Compound  System  Theory  Remark  Result
Ba-alloyed rock-salt SrO containing 4 Ba in place of Sr per 16 formula units  stress-free P1 structure, one SQS configuration, axes of the pseudocubic cell with a ≤ b ≤ c  r²SCAN+rVV10  not checked against measurements  lattice constant a 5.241 Å; lattice constant b 5.242 Å; lattice constant c 5.244 Å; volume per formula unit 36.02 Å³; largest deviation of a cell angle from 90° 0.2 degrees
polar orthorhombic (Pca21) Hf0.5Zr0.5O2 with Y on 6.25% of the cation sites and W on 3.12% of the cation sites  stress-free, one quasi-random Zr15Hf14Y2WO64 cell  DFT-HSE06  not checked against measurements  lattice constant a 5.270 Å; lattice constant b 5.060 Å; lattice constant c 5.087 Å
calcium-doped Zn$_{0.67}$Mg$_{0.33}$O, rocksalt phase, doping level 4.17% of cation sites  zero external stress, random alloy modelled by one Zn$_{30}$Mg$_{16}$Ca$_2$O$_{48}$ SQS  DFT (LDA)  not checked against measurements  lattice constant a 4.218 Å
Pca2₁ Hf$_{0.5}$Zr$_{0.5}$O$_2$ with Mg on 6.25% and W on 6.25% of the cation sites  zero external stress, random alloy modelled by one Hf$_{14}$Zr$_{14}$Mg$_2$W$_2$O$_{64}$ SQS  DFT-HSE06  not checked against measurements  lattice constant a 5.254 Å; lattice constant b 5.022 Å; lattice constant c 5.060 Å
Be-alloyed rock-salt ZnO containing 4 Be in place of Zn per 16 formula units  stress-free P1 structure, one SQS configuration, axes of the pseudocubic cell with a ≤ b ≤ c  r²SCAN+rVV10  not checked against measurements; the rock-salt cell is probably only metastable; the rock-salt cell is far from its ideal form; functionals give different forms of the rock-salt cell  lattice constant a 4.093 Å; lattice constant b 4.222 Å; lattice constant c 4.503 Å; volume per formula unit 19.44 Å³; largest deviation of a cell angle from 90° 1.2 degrees
polar orthorhombic (Pca21) Hf0.75Zr0.25O2 with Ca on 3.12% of the cation sites and compensating vacancies on 1.56% of the O sites  stress-free, one quasi-random Hf23Zr8CaO63 cell  DFT-r2SCAN  not checked against measurements  lattice constant a 5.260 Å; lattice constant b 5.044 Å; lattice constant c 5.088 Å
Sr/Hf co-doped zinc-blende GaN (16.7% Sr and 16.7% Hf, as fractions of cation sites)  zero external stress, random alloy modelled by one Ga$_{32}$Sr$_8$Hf$_8$N$_{48}$ SQS  DFT-r2SCAN  not checked against measurements  lattice constant a 4.743 Å
Co-doped layered hexagonal ZnO (16.7% of cation sites, layers held flat)  zero external stress, random alloy modelled by one Zn$_{40}$Co$_8$O$_{48}$ SQS  r²SCAN+rVV10  not checked against measurements  lattice constant a 3.416 Å; lattice constant c 4.426 Å
rock salt Al0.75Sc0.25N with As on 4.17% of the anion sites  zero external stress, random alloy modelled by one Al$_{36}$Sc$_{12}$N$_{46}$As$_2$ SQS  DFT (LDA)  not checked against measurements  lattice constant a 4.198 Å
SrTiO$_3$-based perovskite alloy with 4 Ca on the Sr sublattice and 4 Zr on the Ti sublattice per 8 formula units  stress-free P1 structure, one SQS configuration, axes of the pseudocubic cell with a ≤ b ≤ c  r²SCAN+rVV10  not checked against measurements  lattice constant a 3.947 Å; lattice constant b 3.964 Å; lattice constant c 3.971 Å; volume per formula unit 62.14 Å³
(001)-oriented anatase TiO$_2$/ZrO$_2$ superlattice  2/1 cation-plane stacking, zero stress, C2/c, ideal anatase axes a ≤ b  DFT (LDA)  not checked against measurements; one mode may be slightly unstable  lattice constant a 3.828 Å; lattice constant b 3.828 Å; lattice constant c 9.834 Å; volume per formula unit 36.03 Å³; largest deviation of a cell angle from 90° 0.2 degrees
zinc blende ZnO doped with 8.33% Co on the cation sites  zero external stress, random alloy modelled by one Zn$_{44}$Co$_4$O$_{48}$ SQS  r²SCAN+rVV10  not checked against measurements; an electronic state is unsure  lattice constant a 4.539 Å
perovskite SrTiO3 with 4 Ca for Sr in 8 formula units  one quasi-random cell, (111) film at -2% biaxial strain, space group P1, pseudocubic axes a ≤ b ≤ c  DFT-PBEsol  not checked against measurements  lattice constant a 3.817 Å; lattice constant b 3.822 Å; lattice constant c 3.831 Å; volume per formula unit 55.85 Å³
Cd-doped layered hexagonal ZnO (25% of cation sites, layers held flat)  epitaxially strained to the (0001) plane of the wurtzite phase at 0% biaxial strain, single Zn$_{36}$Cd$_{12}$O$_{48}$ SQS  r²SCAN+rVV10  not checked against measurements  lattice constant a 3.319 Å; lattice constant c 4.780 Å
(Ca, Zr) co-doped layered hexagonal GaN with 16.7% Ca and 16.7% Zr on the cation sites, layers held flat  epitaxially strained to the (0001) plane of the wurtzite phase at +2% biaxial strain, single Ga$_{32}$Ca$_8$Zr$_8$N$_{48}$ SQS  DFT (LDA)  not checked against measurements  lattice constant a 3.392 Å; lattice constant c 4.773 Å
anatase TiO$_2$:Pb,F (1 Pb replacing Ti, 2 F replacing O, 16-formula-unit cell)  lowest-energy arrangement identified, zero stress, space group P$\bar{4}$m2, ideal anatase cell setting with a ≤ b  DFT-PBEsol  not checked against measurements  lattice constant a 3.776 Å; lattice constant b 3.776 Å; lattice constant c 10.054 Å; volume per formula unit 35.84 Å³
zinc blende BeO doped with 25% Zn on the cation sites  zero external stress, random alloy modelled by one Be$_{36}$Zn$_{12}$O$_{48}$ SQS  r²SCAN+rVV10  not checked against measurements  lattice constant a 3.981 Å
magnesium-doped ZnS, rocksalt phase, doping level 50% of cation sites  zero external stress, random alloy modelled by one Zn$_{24}$Mg$_{24}$S$_{48}$ SQS  r²SCAN+rVV10  not checked against measurements  lattice constant a 5.119 Å
perovskite CaTiO3 with 6 Ba for Ca and 6 Hf for Ti in 8 formula units  one quasi-random cell, stress-free, space group P1, pseudocubic axes a ≤ b ≤ c  DFT (LDA)  not checked against measurements  lattice constant a 4.040 Å; lattice constant b 4.048 Å; lattice constant c 4.072 Å; volume per formula unit 66.58 Å³
rock salt GaN with Li on 8.33% of the cation sites and Ti on 16.7% of the cation sites  stress-free, one quasi-random Ga36Ti8Li4N48 cell  DFT (LDA)  not checked against measurements  lattice constant a 4.191 Å
perovskite BaZrO$_3$ with 1 W substituting for Zr and 1 Ba vacancy per 8 formula units  most stable configuration found, fully relaxed, R3m symmetry, pseudocubic a ≤ b ≤ c  DFT-PBEsol  not checked against measurements  lattice constant a 4.149 Å; lattice constant b 4.149 Å; lattice constant c 4.149 Å; volume per formula unit 71.40 Å³; mean bond angle at the anions that join octahedra 173.5 degrees; largest deviation of a cell angle from 90° 0.1 degrees
titanium-doped, cation-deficient ZnO, hexagonal BN-like polymorph with planarity enforced, 4.17% dopant and 4.17% compensating vacancies on cation sites  zero external stress, random alloy modelled by one Zn$_{44}$Ti$_2$O$_{48}$ SQS  r²SCAN+rVV10  not checked against measurements  lattice constant a 3.411 Å; lattice constant c 4.441 Å
(Ga, Y) co-doped layered hexagonal AlN with 8.33% Ga and 8.33% Y on the cation sites, layers held flat  zero external stress, random alloy modelled by one Al$_{40}$Ga$_4$Y$_4$N$_{48}$ SQS  DFT-r2SCAN  not checked against measurements  lattice constant a 3.359 Å; lattice constant c 4.278 Å
2 Ga_Mg + 2 Li_Mg in 16-formula-unit rock-salt MgO  most stable configuration found, fully relaxed, P4/mmm symmetry, pseudocubic a ≤ b ≤ c  r²SCAN+rVV10  not checked against measurements  lattice constant a 4.163 Å; lattice constant b 4.178 Å; lattice constant c 4.178 Å; volume per formula unit 18.16 Å³
layered hexagonal (held flat) GaN with Ca on 8.33% of the cation sites and Zr on 8.33% of the cation sites  clamped to the wurtzite phase's (0001) plane at -2% biaxial strain, one quasi-random Ga40Ca4Zr4N48 cell  DFT (LDA)  not checked against measurements  lattice constant a 3.174 Å; lattice constant c 5.412 Å
Mg/Si co-doped zinc-blende Al$_{0.67}$Sc$_{0.33}$N (2.08% Mg and 2.08% Si, as fractions of cation sites)  zero external stress, random alloy modelled by one Al$_{30}$Sc$_{16}$SiMgN$_{48}$ SQS  DFT-PBEsol  not checked against measurements  lattice constant a 4.534 Å
Cr-doped layered hexagonal GaN (16.7% of cation sites, layers held flat)  zero external stress, random alloy modelled by one Ga$_{40}$Cr$_8$N$_{48}$ SQS  DFT-r2SCAN  not checked against measurements  lattice constant a 3.348 Å; lattice constant c 4.553 Å
perovskite BaTiO3 with 1 In for Ti and 1 Ta for Ti in 8 formula units  lowest arrangement found, stress-free, space group Cm, pseudocubic axes a ≤ b ≤ c  DFT-PBEsol  not checked against measurements  lattice constant a 4.013 Å; lattice constant b 4.013 Å; lattice constant c 4.078 Å; volume per formula unit 65.66 Å³; mean bond angle at the anions that join octahedra 173.2 degrees; largest deviation of a cell angle from 90° 0.2 degrees
wurtzite-type ZnO with sodium substituted on 16.7% and indium on 16.7% of the cation sites  zero external stress, random alloy modelled by one Zn$_{32}$Na$_8$In$_8$O$_{48}$ SQS  DFT-HSE06  not checked against measurements  lattice constant a 3.366 Å; lattice constant c 5.317 Å
rock salt ZnO with S on 8.33% of the anion sites  fully relaxed Zn$_{48}$O$_{44}$S$_4$ supercell  r²SCAN+rVV10  not checked against measurements  lattice constant a 4.337 Å
(Mg, Hf) co-doped layered hexagonal AlN with 16.7% Mg and 16.7% Hf on the cation sites, layers held flat  epitaxially strained to the (0001) plane of the wurtzite phase at 0% biaxial strain, single Al$_{32}$Mg$_8$Hf$_8$N$_{48}$ SQS  DFT-PBEsol  not checked against measurements  lattice constant a 3.244 Å; lattice constant c 4.500 Å
Pca2₁ HfO$_2$ with Ca on 3.12% and Ta on 6.25% of the cation sites  zero external stress, random alloy modelled by one Hf$_{29}$Ta$_2$CaO$_{64}$ SQS  DFT (LDA)  not checked against measurements  lattice constant a 5.183 Å; lattice constant b 4.976 Å; lattice constant c 4.999 Å